formula  case  method  remark  trap charge state in equilibrium with E_F at E_v of 4H-SiC [e]  stable charge state for E_F at the 4H-SiC conduction band minimum [e]
an O vacancy near the interface of SiO2 on 4H-SiC(11-20)  1.7 Å into the amorphous SiO2 from interface 2, at a site bonded to 2 Si  TASK  one site in one model; shallow levels aren't counted; the defect moves or rebonds away from this site  2  0.00